DFT results

FeNi9Si2 (No. 123) by DFT (r2SCAN) → log moment slope with log volume 0.64, hydrostatic bulk modulus 229 GPa
Ba3MgIr2O9 (P-3m1) by DFT (r2SCAN) → log moment slope with log volume 0.18, hydrostatic bulk modulus 149 GPa
NiCoO3 (P-1) by r2SCAN+U → log moment slope with log volume 0.93, hydrostatic bulk modulus 206 GPa
Ba4CaSn3O12 (No. 229) by DFT (r2SCAN) → log moment slope with log volume 0.23, hydrostatic bulk modulus 123 GPa